Simulation summary

Q: What does r2SCAN-D4//ωB97X-D3(BJ) give for the gas-phase dissociative ionization e⁻ + Al(iBu)3 → Al(iBu)2 + iBu⁺ (rearranged) + 2 e⁻ (remark: not checked against measurements)?
A: The thermodynamic threshold energy at 0 K is 9.56 eV.

Q: What does r2SCAN give for an Al vacancy in alpha-Al2O3 (most stable geometry for each charge state) (remark: the supercell may bias an open shell's anisotropy; not checked against measurements)?
A: The dΔE_f/dε for (001) in-plane biaxial strain (positive in tension), q = -1, εF = 0 at the VBM is -119 meV/%, the lowest slope of formation energy vs. tensile strain among defect orientations, uniaxial stress along [100], charge -1, Fermi level at the valence band maximum is -42 meV/% and the max. dE_f/dε over orientations (uniaxial stress ∥ [100], tensile ε > 0, q = -1, EF = E_VBM) is -42 meV/%.

Q: What does harmonic transition-state theory on r2SCAN+rVV10//rev-vdW-DF2 give for NHN* → NH* + N* on the Mo/N-terminated β-Mo2N(001) surface (remark: the same calculation in rev-vdW-DF2 missed its lab check on barriers)?
A: The base-10 logarithm of the forward reaction rate constant in s⁻¹ at 200 °C is 2.3, the base-10 logarithm of the forward reaction rate constant in s⁻¹ at 300 °C is 4.3, the base-10 logarithm of the forward reaction rate constant in s⁻¹ at 400 °C is 5.7 and the 300 °C reverse rate constant per site at unit coverages, log10(k/s⁻¹) is -8.1.

Task: estimate the r2SCAN on r2SCAN+rVV10 geometries result for a free-standing (011) film of 8 cation layers cut from monoclinic (P21/c) HfO2 (with 5 H2O taken up on each face per 37 Å² cell) (remark: not checked against measurements).
Answer: total energy referenced to the bulk monoclinic (P21/c) crystal and isolated H2O molecules at T = 0 K -230.8 meV per cation

Q: What does scalar-relativistic Hartree-Fock give for the Ru + Xe system (two neutral atoms in free space) (vs. Ecm, classical scattering on the repulsive part of V(r), lowest state found) (remark: not checked against measurements)?
A: The momentum transfer cross-section σmt at a collision energy of 100 eV is 5.65 Å², the momentum transfer cross-section σmt at a collision energy of 300 eV is 3.60 Å², the momentum transfer cross-section σmt at a collision energy of 1000 eV is 1.99 Å² and the momentum transfer cross-section σmt at a collision energy of 3000 eV is 1.08 Å².

Task: estimate the transition-state theory on r2SCAN+rVV10 result for the reaction HfCl4 → HfCl3* + Cl* on a-SiO2 (4.1 Si-CH3/nm²) (1.45 nm² surface unit cell, gas-phase pressure of 10 Pa) (remark: this method missed its lab check on sticking probabilities; an unconfirmed saddle; may include the release of crowding strain; one patch of a glass that a learned potential made; the slab may have a lower form; with estimated vibrations).
Answer: base-10 logarithm of the per-site net rate in s⁻¹ at 150 °C, assuming no competing reactions -13.0, base-10 logarithm of the per-site net rate in s⁻¹ at 250 °C, assuming no competing reactions -10.5, base-10 logarithm of the per-site net rate in s⁻¹ at 350 °C, assuming no competing reactions -8.7 and base-10 logarithm of the per-site net rate in s⁻¹ at 450 °C, assuming no competing reactions -7.4

Q: What does DD-r2SCAN + one-dimensional multiphonon theory with HSE06 coupling give for Hg replacing Si in β-Si3N4 (overall spin moment 1 μB when the defect charge is -3, 0 μB when it is -4) (remark: it has rearranged away from the named sites; one charge is never the lowest (negative U); an unsure charge correction; other routes probably dominate; the repulsion is overstated; such values missed their lab check badly, and real capture can be far faster)?
A: The electron capture cross-section σn at 300 K via direct multiphonon emission, defect charge q = -3 before capture is 1.8e-24 cm².

Task: estimate the rev-vdW-DF2 result for the dissociation of adsorbed CH3CH2CH2CH to adsorbed CH3CH2CH2C and H on Sc/Si-terminated ScSi(010) (unit cell with c < a < b) (remark: not checked against measurements; the program warned about an electronic state).
Answer: ΔrE for separately adsorbed species -0.19 eV

Q: What does RPBE on r2SCAN+rVV10 geometries give for a Pca2_1 Hf0.5Zr0.5O2(001) ferroelectric capacitor with IrAl(110) top and bottom electrodes in short circuit (8 cation planes in the ordered alloy film, lattice mismatch taken up by straining the CsCl-type IrAl, sharp-interface monodomain model, polarization relative to the cubic fluorite parent) (remark: the same calculation in HSE06 missed its lab check)?
A: The electron barrier height for polarization directed away from the interface is 1.98 eV, the electron Schottky barrier height with polarization pointing toward the interface is 1.99 eV, the hole SBH at the interface on the tail side of the polarization vector is 2.19 eV and the hole injection barrier at the electrode to which the polarization points is 2.18 eV.

Task: estimate the PBE0-D3(BJ)//ωB97X-D3(BJ) result for the gas-phase dissociation V(NEtMe) → V + NEtMe (remark: not checked against measurements; a ground state's spin is unsure).
Answer: 0 K bond dissociation energy 3.27 eV

Q: What does r2SCAN+rVV10 give for polar orthorhombic (Pca21) Hf0.5Zr0.5O2 with Ca on 3.12% of the cation sites and compensating vacancies on 1.56% of the O sites ((111) film at -1% biaxial strain, one quasi-random Zr16Hf15CaO63 cell, uniform polarization reversal through the tetragonal structure)?
A: The mean anion travel with respect to the cation sublattice is 0.544 Å and the Z* of an anion averaged over its travel is -1.97 e.

Q: What does r2SCAN give for O vacancy decorated with 2 F atoms near the amorphous HfO2/amorphous In2O3 interface (0.6 Å into the a-In2O3 from interface 1) (remark: one site in one model; a metastable level in HSE06; the glass itself may hold the carrier; the same calculation in HSE06 missed its lab check)?
A: The thermodynamic charge-state transition energy (+1/0) measured from the valence band top of amorphous In2O3 is 0.11 eV.